DFT results

compound & symmetry & functional & remark & ΔH_mix relative to Na4MgTe2Cl2 (I4/mmm) and Na4MgTe2Br2 (I4/mmm) [meV/atom] \\
\hline
Na4MgTe2BrCl & I4mm & LDA & doubtful: the cell and its end members may not have kept one structure & -1.193 \\